Computed values

According to r²SCAN, Ti substituting for Sc in ScCu2Al (space group Fm-3m) (1 in 8) has a substitution energy of 0.3 eV. According to PET-MAD-S 1.6 (machine-learned potential), a substitutional selenium impurity at the boron site (Se_{B}) in trigonal YNi3AuB (space group P-31m) (1 of 6 replaced) has a substitution energy of 1.3 eV. At the PBEsol level, a substitutional gold impurity at the palladium site (Au_{Pd}) in orthorhombic LaPd (space group Pnma) (1 of 16 replaced) shows a substitution energy of 0.0 eV. According to PET-MAD-S 1.6 (machine-learned potential), a substitutional selenium impurity at the nitrogen site (Se_{N}) in orthorhombic Ge2N2O (space group Cmc21) (1 of 16 replaced) has a substitution energy of 1.9 eV. According to HSE06, a substitutional cobalt impurity at the magnesium site (Co_{Mg}) in AlB2-type magnesium diboride (space group P6/mmm) (1 of 8 replaced) (remark: doubtful: it includes the strain energy of another functional's geometry) has a substitution energy of 0.9 eV. At the HSE06 level, a substitutional tellurium impurity at the sulfur site (Te_{S}) (7-fold site) in orthorhombic Na2PtS2 (space group Cmc21) (1 of 12 replaced) (remark: doubtful: it includes the strain energy of another functional's geometry) shows a substitution energy of 0.7 eV. At the BEEF-vdW level, a substitutional tellurium impurity at the sulfur site (Te_{S}) (6-fold site) in hexagonal Nb3S4 (space group P63/m) (1 of 16 replaced) (remark: doubtful: it includes the strain energy of another functional's geometry) shows a substitution energy of 2.5 eV. At the PBEsol level, a substitutional lead impurity at the gold site (Pb_{Au}) in hexagonal SrAuP (space group P63/mmc) (1 of 8 replaced) shows a substitution energy of 2.2 eV.